Compound & Symmetry & Case & Theory & Remark & Result \\
\hline
CrB-type MnB & - & (100)-oriented surface, 7.3 Å thick & r²SCAN & - & magnetic moment 1.3 μB/atom \\
Ba3FeN3 & P63/m & C substituting for N, 1 in 12 & GGA-PBEsol & - & substitution energy 2.2 eV \\
ordered In$_{0.5}$Ga$_{0.375}$Al$_{0.125}$N & Cmm2 & C atom occupying a N lattice site ($\mathrm{C_{N}}$) (next to 3 Ga and 1 In), 1/16 substitution & r²SCAN & - & lattice constant a 6.716 Å; lattice constant b 6.674 Å; lattice constant c 9.503 Å; mean distance from the doped site to its 4 nearest neighbours 2.041 Å; change in volume per atom 0.707 % \\
Ba5 Bi2 O1 Se1 & P4/mmm & Sb atom occupying a Se lattice site ($\mathrm{Sb_{Se}}$), 1/4 substitution & WC & doubtful & substitution energy 2.2 eV \\
Ge2 S3 Sb1 & P2$_{1}$/m & free-standing 2D crystal, 2L & HSE & - & work function 5.2 eV \\
Al2 As1 B4 N5 & R3 & neutral B self-interstitial ($\mathrm{B_{i}}$), vs. pure elements, 48 atoms/cell & r²SCAN & - & formation energy 2.5 eV \\
Ba2 Co1 O7 Si2 & C2/c & F atom occupying an O lattice site ($\mathrm{F_{O}}$) (site 2 of 4), 1/28 substitution & AM05 & - & net spin moment of the cell 11 μB; largest spin moment on one atom 2.554 μB \\
Mn-Fe-Co compound MnFe$_{3}$Co$_{2}$ & Cmmm & (010)-oriented surface, 6.0 Å thick & r²SCAN & doubtful & work function 4.8 eV \\
NiPt$_{3}$S$_{4}$ (nickel platinum sulfide) & Fmmm & - & HSE & - & computed band gap 1.2 eV \\
As1 Nb1 P2 Ta2 & Amm2 & (110)-oriented surface, 9.5 Å thick & r²SCAN & - & surface energy 2.8 J/m2 \\
ordered CdS$_{0.25}$Se$_{0.5}$Te$_{0.25}$ & I$\bar{4}$2m & (100)-oriented surface, 12.2 Å thick & r²SCAN & doubtful: the cell's symmetry or starting geometry may have kept it from a lower structure & electron affinity 4.2 eV \\
Ag$_{2}$GaSnSe$_{4}$ (silver gallium tin selenide) & I$\bar{4}$ & Li atom occupying an Ag lattice site ($\mathrm{Li_{Ag}}$) (site 1 of 2), 1/10 substitution & TM & doubtful: it includes the strain energy of another functional's geometry & substitution energy -2.2 eV \\
Na$_{3}$AlAs$_{2}$ (sodium aluminum arsenide) & Ibam & Sn atom occupying an As lattice site ($\mathrm{Sn_{As}}$), 1/16 substitution & HSE & doubtful: it includes the strain energy of another functional's geometry & substitution energy 2.2 eV \\
Ag2Sb2SeS5 & Cm & - & HSE & - & density of states within about 0.4 eV of the Fermi level 0.340 states/eV per atom \\
YLuTa$_{2}$O$_{8}$ (yttrium lutetium tantalum oxide) & C2 & - & PBE0@PBE & - & computed widest gap near the Fermi level 6.718 eV; computed gap between filled and empty levels 6.718 eV \\
YFeCrSi$_{2}$ (yttrium iron chromium silicide) & I$\bar{4}$m2 & (100)-oriented surface, 7.7 Å thick & LDA & - & work function 4.4 eV \\